DFT results

| Formula | Space group | Functional | B0 [GPa] |
|---|---|---|---|
| tetragonal HfAu₄ | I4/m | HSE06 | 160 |
| NaTlCaS2 | C2/m | PBEsol | 39 |